{"formula": "PtTa2S4Se2", "sg": "#12", "xc": "rev-vdW-DF2", "volume [Å^3/atom]": 20.2}